| Formula | Symmetry | System | Functional | Remark | Result |
|---|---|---|---|---|---|
| Ca3RhCu | Pmmn | (001)-oriented surface, 6.5 Å thick layer | HSE06 | doubtful: it includes the strain energy of another functional's geometry | specific surface energy 0.49 J/m2 |
| Cr4AgZnSe8 | I-4m2 | - | BEEF-vdW | - | density of states N(E) averaged over approximately E_F ± 0.4 eV 0.328 states/eV per atom; degree of spin polarisation around E_F 66.79 %; maximum site-projected spin moment 2.965 μB |
| CsRbBr2F2 | I4mm | (100)-oriented surface, 10.4 Å thick layer | MS1 | doubtful: it includes the strain energy of another functional's geometry | specific surface energy 0.19 J/m2 |
| Ba2Pd6GaAl | R-3 | (11-20) surface, 10.0 Å film | HSE06 | - | WF 3.51 eV |
| InSnBr3 | R-3 | (10-10)-oriented surface, 4.5 Å thick layer | GGA-PBEsol | - | specific surface energy 0.09 J/m2 |
| CaMnSb2 | P4/nmm | (100)-oriented surface, 6.4 Å thick layer | PBEsol+SOC | not the ground state | WF 3.80 eV |
| Pd2AgSb | Fm-3m | - | GGA-PBEsol | without LO-TO splitting | highest optical phonon frequency at Γ 160 cm-1 |
| CaAgBi | Pnma | - | HSE06 | - | ΔH_f -0.65 eV/atom |
| NiGeO3 | R-3 | (0001)-oriented surface, 9.1 Å thick layer | r²SCAN+rVV10 | - | magnetization M 0.40 μB per atom |
| Y4Ir3Au | P4/mmm | - | OFR2 | - | density of states N(E) averaged over approximately E_F ± 0.4 eV 0.470 states/eV per atom |
| Fr2Na3I5 | C2/m | (010)-oriented surface, 7.4 Å thick layer | r²SCAN | - | E_vac − E_VBM 5.43 eV |
| Sr2FeNbO6 | Fm-3m | Ni substituting for Fe, on 1 of 4 sublattice sites | r²SCAN+rVV10 | not the ground state | cell spin magnetic moment 16 μB; maximum site-projected spin moment 3.954 μB |